We ran r²SCAN+SOC on Cu4In3Bi (space group Pmm2) and found that its calculated band gap is 0.00 eV.
When HfTaSe2Te2 (space group Cm) is calculated with HSE03, the calculated band gap is 0.00 eV.
We ran HISS on the (010) face of AgCu3Au4Sn4 (space group C2/m) (film 6.5 angstroms in thickness) and found that its calculated band gap is 0.00 eV.
We ran DFT-PBEsol on the (100) face of LiEuO2 (space group Pnma) (film 5.6 angstroms in thickness) and found that its calculated band gap is 0.00 eV.